compound & symmetry & method & result \\
\hline
monoclinic CsLiPuBr$_{5}$ & #15 & r2SCAN+U & volume 39.1 Å³/atom \\
rhombohedral K$_{2}$NpW$_{3}$O$_{12}$ & #166 & r2SCAN+U & net magnetic moment 0.00 μB/atom \\